Simulation summary

Compound, Space group, Functional, Result
tetragonal LaNiRhGaSn, P4/nmm, r2SCAN, formation energy -0.70 eV/atom
monoclinic HgIn2SnBr4, C2/m, r²SCAN+rVV10 shifted to the HSE06 gap, computed onset above band gap 0.56 eV; onset of direct absorption at 10 per μm 2.42 eV; direct absorption at 589 nm 4.7 per μm; efficiency of an ideal solar cell 0.5 μm thick by direct absorption 17.3 %
monoclinic AgTcO4Br, C2/m, r²SCAN shifted to the HSE06 gap, onset of direct absorption at 10 per μm 1.59 eV; efficiency of an ideal solar cell 0.5 μm thick by direct absorption 27.5 %
rhombohedral Y2RhIr3, R-3m, r2SCAN, absorption of a small sphere in water (400 to 700 nm) 11 μm²/μm³; absorption of a small sphere in water (700 to 1350 nm) 2.9 μm²/μm³